First-principles data

[GGA-PBE] ZnWO4 (P2/c), (001) surface, 5.0 Å film: CBM depth below vacuum = 3.99 eV
[GGA-PBE] orthorhombic RhIrO₄ (Pmn2₁) (remark: doubtful: it includes the strain energy of another functional's geometry): E_f = -0.78 eV atom⁻¹
[GGA-PBE] chalcopyrite MgSiN2 (I-42d): E_f = -1.16 eV atom⁻¹
[GGA-PBEsol] monoclinic GeSi₅N₈ (Pm), S_{N} (site 6 of 8), 1 out of 16: cell parameter a = 7.833 Å, cell length b = 2.980 Å, unit-cell edge length c = 7.926 Å, average of the 3 shortest interatomic distances from the doping site = 2.151 Å, volume change per atom = 4.645 %
[GGA-PBEsol] ZnIn2 (I4/mcm), (101) surface, 10.5 Å film: density of electronic states g(E) within roughly 0.2 eV on either side of the Fermi level = 0.447 states/eV per atom
[GGA-PBEsol] (111)-oriented cubic Pt₃Al surface (Pm3̄m), 8.9 Å thick film: work function = 5.28 eV
[r²SCAN] rhombohedral Sn₃GeO₈ (R3̄), neutral v_{O} (next to 1 Ge and 2 Sn), 24-atom host supercell: mean outward NN displacement Δr around the defect = -0.052 Å, largest displacement of a host atom = 0.406 Å
[GGA-PBE] ilmenite-type zinc metatitanate: theoretical smallest valence-to-conduction band gap at the same k-point = 3.123 eV [lab value: band gap 3.1 eV]
[PET-OMat-S (machine-learned potential)] IrPd2NiSi2 (P3m1), (11-20) surface, 4.0 Å film: surface energy per unit area = 1.53 J/m²
[GGA-PBEsol] monoclinic CuAl₇ (C2/m), neutral v_{Al} (site 4 of 4), supercell size: 32 atoms, chemical potential limit: Al-rich: formation energy E_f = 0.75 eV
[GGA-PBEsol] trigonal Na₄Cu₂Ti₂S₇Cl (P3m1), long dopant–dopant distance: d_min(Cl–Cl) = 4.880 Å
[PET-OMat-S+D3(BJ) (machine-learned potential)] CdI2-type magnesium diiodide, neutral Mg_{I}, supercell size: 27 atoms, chemical potential limit: I-rich: formation energy E_f = 7.83 eV